{"formula": "Cu4Al2InGaO8", "sg": "#12", "xc": "r²SCANh", "remark": "doubtful: it includes the strain energy of another functional's geometry", "energy of mixing from Cu2AlGaO4 and Cu2AlInO4 in the P2/m structure [meV/atom]": 15.43}